Computed values

ZnGe (space group Cm); optPBE-vdW; electronic density of states near the Fermi level (within about 0.2 eV) 0.468 states/eV per atom
V2NP (space group P63/mmc); DFT-HSE06; electronic density of states near the Fermi level (within about 0.2 eV) 0.513 states/eV per atom; Voigt–Reuss–Hill shear modulus 102.5 GPa; VRH Young's modulus 269.2 GPa; stiffness matrix element C11 314.6 GPa; stiffness matrix element C12 146.4 GPa; stiffness matrix element C13 235.5 GPa
NbCo3Al2 (space group P4/mmm), at 20 GPa; HSEsol; electronic density of states near the Fermi level (within about 0.2 eV) 0.285 states/eV per atom
rhombohedral Ca2Pd3Zn (space group R-3m); WC; electronic density of states near the Fermi level (within about 0.2 eV) 0.309 states/eV per atom
orthorhombic Sr2Ni3 (space group Immm); optB86b-vdW; electronic density of states near the Fermi level (within about 0.2 eV) 0.652 states/eV per atom
rhombohedral TaNbCN (space group R3m); HISS; electronic density of states near the Fermi level (within about 0.2 eV) 0.204 states/eV per atom; mean Fermi velocity ⟨vF⟩ 10.40 10⁵ m/s
La2PtAl3 (space group R-3m), at 2 GPa; r2SCAN+SOC; electronic density of states near the Fermi level (within about 0.2 eV) 0.498 states/eV per atom
hexagonal Zr3Li3Cu2 (space group P-62m); DFT-HSE06; electronic density of states near the Fermi level (within about 0.2 eV) 0.580 states/eV per atom